Q: What does transition-state theory on r2SCAN+rVV10 (no better than guessing on published processes) give for the initial uptake of MoO2Cl2 after the inhibitor acetylacetone (enol) (100 Pa; a full layer wherever it stays) on TiN(100) (bare) versus OH-terminated a-HfO2 at 6.7 per nm² (precursor partial pressure 10 Pa) (remark: this method missed its lab check on sticking probabilities; first steps on ideal surfaces, not a film's selectivity; one patch of a glass that a learned potential made; this approach missed its lab check on selectivity; uptake on HfO2 is rough)?
A: The base-10 logarithm of the TiN(100)-to-HfO2 uptake rate ratio at 250 °C is -2.0.